With DFT-PBE, we obtain for MgVH4 (R-3m) (no spin) a shear modulus of 57 GPa and a modulus of elasticity of 146 GPa.